Computed values

formula	space group	method	result
monoclinic EuAsO2I	P21/m, monoclinic	DFT (r2SCAN)	electron m* (∥ b) 0.39 m_0; me* at 5° from [10−1] 1.4 m_0; me* at 7° from [101] 7.1 m_0
orthorhombic Np2PuS6	Immm, orthorhombic	DFT (r2SCAN)	effective mass of electrons along the crystallographic a axis 1.9 m_0
monoclinic AgZnPO4	P21/c, monoclinic	DFT (r2SCAN)	electron effective mass perpendicular to the ab plane 0.44 m_0; effective mass of electrons along the crystallographic a axis 0.49 m_0; electron m* (∥ b) 0.55 m_0
monoclinic CsRb(NO3)2	C2/c, monoclinic	DFT (r2SCAN)	me* at 4° from [101] 1.8 m_0; electron m* (∥ b) 2.1 m_0; me* at 8° from [10−1] 4.5 m_0
rhombohedral KGdSeS	R3m, rhombohedral	r²SCAN+rVV10	in-plane (ab) electron effective mass 0.67 m_0; c-axis electron effective mass 0.79 m_0
monoclinic K3VCl7	Cm, monoclinic	r²SCAN+U+rVV10	effective mass of electrons along the crystallographic a axis 3.8 m_0; electron m* (∥ b) 4.5 m_0
orthorhombic TlCeCuS3	Cmcm, orthorhombic	DFT (r2SCAN)	effective mass of electrons along the crystallographic a axis 12 m_0; c-axis electron effective mass 37 m_0
hexagonal La3MnFeS7	P63, hexagonal	DFT (r2SCAN)	c-axis electron effective mass 24 m_0